Calculated properties

RPBE//rev-vdW-DF2 gives CH3C adsorbed on Si/Ti-terminated C54-TiSi2(131) (axes a < b < c) (remark: the same calculation in rev-vdW-DF2 missed its lab check) a formation energy (reference species: CH4(g), H2(g)) of 2.07 eV.
r²SCAN+rVV10//rev-vdW-DF2 gives Rh(111) slab carrying adsorbed Rh(cyclo[CH2CHCHCHCHCH]) (remark: the same calculation in rev-vdW-DF2 missed its lab check; the slab's lower magnetic state isn't used) an E_f [reference phases: Rh(s), CH4(g), H2(g)] of 6.16 eV.
r²SCAN+rVV10//rev-vdW-DF2 predicts that CH3N adsorbed on the (110) facet of Al3Ti with Al as the terminating layer (remark: the same calculation in rev-vdW-DF2 missed its lab check) has a formation energy w.r.t. CH4(g) + NH3(g) + H2(g) of 0.00 eV.
HSE06 (relaxed in HSE06) gives O interstitial in amorphous In-Ga-Zn-O (In:Ga:Zn = 1:2:1) (at a site where it rests at charge 0 as a peroxide ion, with O bonded to Ga at 1.91 Å, Ga at 2.11 Å, and O bonded to Ga at 1.95 Å, Zn at 2.03 Å, Fermi level at the conduction band minimum, against ½O2) (remark: a learned potential made the glass; not checked against measurements, and a related check on crystals missed; one site in one model; includes a lasting rearrangement of the glass) a ΔEf (charge -1) of 0.34 eV and a ΔEf (charge -2) of -1.14 eV.
rev-vdW-DF2 predicts that dmap adsorbed on Si-terminated NiSi2(111) (dmap: 1-dimethylamino-2-propoxide) (remark: this method missed its lab check) has a ΔEf [CH4(g)/H2O(g)/NH3(g)/H2(g) reference] of 2.63 eV.
rev-vdW-DF2 gives CH2CHCCH2* on Ir(211) (remark: this method missed its lab check) a formation energy (reference species: CH4(g), H2(g)) of 2.36 eV.
optB88-vdW//rev-vdW-DF2 gives Co(tmeda) adsorbed on Co/Si-terminated CoSi2(110) (tmeda: tetramethylethylenediamine) (remark: the same calculation in rev-vdW-DF2 missed its lab check) a formation energy taking Co(s), CH4(g), NH3(g) and H2(g) as the reference states of 3.62 eV.
r²SCAN+rVV10//rev-vdW-DF2 predicts that CHC(O)CHCO* on Ru(10-11) (remark: the same calculation in rev-vdW-DF2 missed its lab check) has a formation energy w.r.t. CH4(g) + H2O(g) + H2(g) of 4.09 eV.